At the PET-OMATPES (a learned potential that was trained on r²SCAN), at its own relaxed structure and not DFT's level, beta-GaNi shows an E_form of -0.36 eV/atom. Experimentally, GaNi (Pm-3m) has a formation enthalpy of -91 kJ/mol (B2).